Calculated properties

According to r2SCAN, KBi3O4Cl2 (Cmcm) has a conduction-band effective mass of 0.46 m₀.
According to r2SCAN+rVV10, TlSbP2Se6 (P21, No. 4) has a conduction-band effective mass of 1.10 m₀.